Simulation summary

| Compound | Symmetry | System | Theory | Remark | Result |
|---|---|---|---|---|---|
| Ga₄CdP₄S | No. 160 | cadmium monovacancy (V_Cd) | r2SCAN with HSE06 band edges | further charges may be stable | unpaired electrons (charge -1) 1; unpaired electrons (charge -2) 0.00 |
| ZnMg₂S₃ | No. 9 | lithium substitutional on magnesium (Li_Mg), site 4a at 0 0.08 0 | r2SCAN with HSE06 band edges | - | unpaired electrons (charge +1) 0.00; unpaired electrons (charge 0) 1; unpaired electrons (charge -1) 0.00 |